Crystal, Symmetry, System, Functional, Remark, Result
Al2AsSb, P-4m2, "neutral Sb-on-As antisite, 32-atom cell, from the pure elements", SCAN, doubtful: it includes the strain energy of another functional's geometry, formation energy E_f 0.63 eV
InGaAlAs3, P3m1, "(11-20) surface, 8.2 Å film", GGA-PBE, -, theoretical lowest direct band-gap energy E_dir 1.267 eV
monoclinic InGaSb2, Cm, "substitutional Zn on the Ga site (ZnGa) (6-fold site), site fraction 1/8", GGA-PBEsol, -, substitution energy 0.17 eV
trigonal AlWRu, P3m1, -, r²SCAN, -, unit-cell edge length a 2.808 Å; lattice parameter c 6.492 Å
rhombohedral InAlSb2, R3m, "(11-20) surface plane, 9.0 Å slab", PW91, -, EA 4.00 eV
rhombohedral InGaAsBi, R3m, "neutral Ga vacancy defect (VGa), 28-atom cell, chemical potentials of the pure elements", MACE-MPA-0 (machine-learned potential), -, formation energy E_f 0.53 eV
rhombohedral Sc4Y2O9, R3, "neutral Y vacancy defect (VY) (7-fold site), 60-atom supercell", r²SCAN, -, mean radial shift ⟨Δr⟩ of the defect's first neighbours (negative if inward) 0.239 Å; maximum host-atom displacement 0.709 Å
orthorhombic WMoSi4, Cmmm, "neutral W vacancy defect (VW), 48-atom supercell", LDA, -, mean radial shift ⟨Δr⟩ of the defect's first neighbours (negative if inward) -0.054 Å; maximum host-atom displacement 0.070 Å
Li2NbBiO6, R3, "neutral Li vacancy (3-fold site), 40-atom cell", GGA-PBE, -, net spin magnetization integrated over the cell 0.999 Bohr magnetons; maximum local spin moment 0.159 Bohr magnetons
orthorhombic Fe5CoNi2, Cmm2, -, MACE-MPA-0 (machine-learned potential), -, bulk modulus 196 GPa
rhombohedral InGaPAs, R3m, "(11-20) surface plane, 8.3 Å slab", GGA-PBE, -, EA 3.93 eV
CsCl-type SiCo, -, "substitutional Pt on the Co site (PtCo), site fraction 1/16", GGA-PBE, -, substitution energy 1.13 eV
SnGe, F-43m, -, LDA, doubtful, density of electronic states g(E) within roughly 0.2 eV on either side of the Fermi level 0.076 states/eV per atom
Cs2SnI6, Fm-3m, "(111) surface, 7.0 Å film", HSE06@PBE, -, EA 4.96 eV
cubic Na5Li3O4, P-43m, -, GGA-PBEsol, -, heat of formation -1.37 eV per atom
orthorhombic Ge2N2O, Cmc21, "(0 1 0) surface plane, 11.7 Å slab", HSE06@PBE, -, theoretical lowest direct band-gap energy E_dir 2.873 eV
PdNiSi2, Pmn21, "(100) surface, 6.8 Å film", GGA-PBEsol, doubtful, density of electronic states g(E) within roughly 0.2 eV on either side of the Fermi level 0.437 states/eV per atom
LiAlO2, P41212, "neutral Al vacancy, 32-atom cell, from the pure elements", MACE-MPA-0 (machine-learned potential), -, formation energy E_f 12.96 eV
trigonal Nb2C (niobium hemicarbide), P-3m1, "neutral C vacancy defect (VC), 27-atom supercell", revPBE, -, density of electronic states g(E) within roughly 0.4 eV on either side of the Fermi level 0.598 states/eV per atom
B20 nickel monosilicide, P213, "(0 0 1) surface plane, 13.4 Å slab", r²SCAN, -, density of electronic states g(E) within roughly 0.2 eV on either side of the Fermi level 0.314 states/eV per atom
monoclinic In2Al2AsPSb2, Pm, -, GGA-PBE, -, ρ 4.552 g cm⁻³; mean nearest-neighbor separation 2.583 Å; unit-cell edge length a 7.508 Å; unit-cell edge length b 4.326 Å; lattice parameter c 7.543 Å; conventional unit cell angle β 109.5 °
tetragonal Cu2AlBSe4, I-4, -, PBEsol0, -, theoretical E_gap 3.23 eV
V2Cl, C222, "(001) surface, 23.0 Å film", GGA-PBE, -, density of electronic states g(E) within roughly 0.2 eV on either side of the Fermi level 1.364 states/eV per atom
triclinic In4AlGaP2As4, P1, -, GGA-PBE, -, conduction-band effective mass 0.04 m_0